Computed values

r2SCAN meta-GGA run on VPt4Pd2 (space group C2/m) finished: separation of the closest pair of atoms = 2.682 angstrom